Calculated properties

crystal, space group, method, atomic volume [Å^3/atom]
Pt3Si2, Cmcm, PET-OMat-S (machine-learned potential), 15